We ran r²SCAN on Ta3WMo [P-1] and found that its nearest neighbours (W–Mo) is 2.75 Å, its nearest neighbours (W–W) is 2.75 Å and its nearest neighbours (Ta–Mo) is 2.76 Å.

When Hf2InN [R3m] is calculated with r²SCAN, the interband ε2 (3 eV) is 15 and the interband ε2 (5 eV) is 7.3.

We ran r2SCAN+rVV10 on C12H15NO2 [P21] and found that its distance to the next valence band is 0.00 eV.

When Na2MgTe2 [Ibam] is calculated with r2SCAN+rVV10, the mean Bader basin volume (Na) is 11.1 Å³, the mean Bader basin volume (Mg) is 7.1 Å³ and the mean Bader basin volume (Te) is 61.8 Å³.

We ran r2SCAN+rVV10 on BaYAgTe3 [Cmcm] and found that its electrons per atom (filled shells, Ag 4d) is 9.9, its band centre from the valence band top (filled shells, Ag 4d) is -4.39 eV, its electrons per atom (filled shells, Ba 5p) is 6.0, its band centre from the valence band top (filled shells, Ba 5p) is -13.57 eV, its electrons per atom (filled shells, Y 4d) is 1.9 and its electrons per atom (filled shells, Te 5s) is 1.8.

We ran HSE on Pb3Bi2Po2S4 [R-3m] and found that its theoretical least direct gap is 0.66 eV and its theoretical band gap with spin-orbit coupling is 0.00 eV.

We ran HSE on Cu3NiBr8 [C2/m] and found that its sizes of the largest moments within atomic spheres (Ni) is 1.64 μB, its sizes of the largest moments within atomic spheres (Cu) is 0.57 μB and its sizes of the largest moments within atomic spheres (Br) is 0.19 μB.

When π-thulium borate is calculated with r²SCAN, the hole mass (normal to the ab plane) is 1.5 m_e, the hole mass (along b) is 7.1 m_e and the hole mass (along a) is 14 m_e.